Calculated properties

With ωB97M-V//ωB97X-D3(BJ), we obtain for gaseous Si(O)Me2 (name: dimethyloxosilicon) (remark: not checked against measurements) an ionization energy without geometry relaxation of 9.79 eV, an adiabatic ionization energy of 9.38 eV, an adiabatic electron affinity EA_ad of 0.25 eV and a vertical detachment energy (VDE) of the anion of 1.17 eV.

With HSE06 on r²SCAN+rVV10 geometries, we obtain for a free-standing (100) slab of monoclinic (P21/c) ZrO₂ with 6 cation layers (with 1 HCl taken up on each face per 28 Å² cell) (remark: not checked against measurements; sensitive to the arrangement of H; the k-mesh can miss a band edge) a mean electron affinity χ of the two faces, referenced to the bulk conduction band minimum of 4.25 eV.

Calculations on an O atom (bonded to 2 Ga and 2 Zn; to 2 Ga and 1 Zn without the defect; 3.66 Å from the defect) at an O vacancy (charge +2; the missing O was bonded to 1 Ga and 2 Zn; nearest metals Zn at 1.9 Å, Ga at 2.1 Å, Zn at 2.6 Å, Zn at 2.8 Å and Zn at 3.3 Å) in am-InGaZnO₄ with DFT-r2SCAN (remark: such values missed their lab check; a learned potential made the glass) yield a ¹⁷O quadrupole coupling constant (C_Q) of 2.52 MHz and an EFG asymmetry parameter η of 0.39.

With r²SCAN+rVV10, we obtain for wurtzite GaN with 12.5% Mg and 12.5% Ge on the cation sublattice (stress-free, one quasi-random Ga36Mg6Ge6N48 cell) an average Born effective charge of N perpendicular to the c axis of -2.60 e and a mean Z*_∥(N), parallel to c of -2.72 e.

With r²SCAN+rVV10, we obtain for the reaction PhSH → SPh* + H* (by S-H scission; PhSH = benzenethiol) on a-HfO₂ slab with 6.7 surface OH per nm² (1.19 nm² cell) (remark: one patch of a glass that a learned potential made) a d_TS(H–O) of the bond formed in the reaction of 1.32 Å, a d_TS(S–Hf) of the bond formed in the reaction of 2.77 Å, a S–H separation at the saddle point for the bond that breaks of 1.55 Å and a TS imaginary frequency (lower bound) of 441 cm-1.

Calculations on an isolated neutral F–Ta atom pair (lowest electronic state found, relative to the separate atoms) with scalar-relativistic LDA (remark: not checked against measurements; lacks spin-orbit coupling, which matters here) yield a pair potential V(r) at r = 1.4 Å of -1.933 eV and a pair potential V(r) at r = 1.5 Å of -5.101 eV.

Calculations on the reaction Hf-O + H2 → Hf-H + H-O of one molecule with one Hf-O bond in HfSiO₄ in non-crystalline form (at one 1.94 Å bond picked for a low transition state and for a low product, with the attacked Hf bonded to 7 O, and the leaving O to 2 Hf at an angle of 122° to the bond) with transition-state theory on r²SCAN+rVV10 (remark: not checked against measurements; a learned potential made the glass; other bonds change too; the attacked bond doesn't fully break; no tunnelling or back reaction) yield a log10(A/s⁻¹) at 25 °C (ZPE term included in A) of 13.3, a log10(A/s⁻¹) at 400 °C (ZPE term included in A) of 12.8 and a log10(A/s⁻¹) at 900 °C (ZPE term included in A) of 12.6.

Calculations on the reaction cyclo[CH2CH2CH2CH2CH]* → cyclo[CH2CH2CH2CHCH]* + H* on Si-terminated hexagonal MoSi2(10-11) with rev-vdW-DF2 (remark: this method missed its lab check) yield an activation energy (E_a) relative to the adsorbed reactant state of 1.33 eV.

With PBEsol + defect scattering theory, we obtain for aluminum-site nitrogen in Al₃Hf (I4/mmm, tetragonal) (the 2b Al site, D022 structure) (remark: not checked against measurements) a Tr(Δρ_0)/(3c) (c → 0) of 42.8 μΩ cm per at.%.

Calculations on the gas-phase reaction B(NHtBu)3 → B(NHtBu)2 + NHtBu with a collision-limit estimate on r²SCAN-D4//PBE0-D3(BJ) (remark: not checked against measurements) yield a log₁₀ of the upper-bound high-pressure-limit rate coefficient in s⁻¹ at 200 °C of -26.3, a log₁₀ of the upper-bound high-pressure-limit rate coefficient in s⁻¹ at 300 °C of -17.9 and a log₁₀ of the upper-bound high-pressure-limit rate coefficient in s⁻¹ at 400 °C of -12.0.

Calculations on an In atom (bonded to 6 O; to 7 O without the defect; 2.39 Å from the defect) at an O vacancy (charge +2; the missing O was bonded to 3 In and 1 Ga; nearest metals Ga at 2.1 Å, In at 2.4 Å, In at 2.6 Å, Ga at 3.2 Å and In at 3.3 Å) in non-crystalline In-Ga oxide of metal composition In:Ga = 2:1 with HSE06 on r²SCAN geometries (remark: such values missed their lab check, which had only other elements; a learned potential made the glass) yield a ¹¹⁵In C_Q of 213 MHz.

With HSE06 + one-dimensional multiphonon theory, we obtain for Ag on Si's site next to interstitial H in diamond cubic Si (Fd-3m) (net spin 1 μB at charge -1 and 0 μB at charge -2) (remark: one charge would lose its carrier to a band; this level is far from its measurements; such values missed their lab check badly, and real capture can be far faster) an electron capture cross section by direct multiphonon emission at 300 K for the defect in charge state -1 of 1.1e-18 cm², an electron capture cross section by direct multiphonon emission at 150 K for the defect in charge state -1 of 2.3e-19 cm², an electron capture cross section by direct multiphonon emission at 450 K for the defect in charge state -1 of 1.8e-18 cm², a nonradiative electron capture coefficient at 300 K, direct multiphonon emission, for a center initially in charge state -1 of 2.2e-11 cm³/s and an activation energy of the electron capture cross-section near 300 K, charge state -1 of 0.04 eV.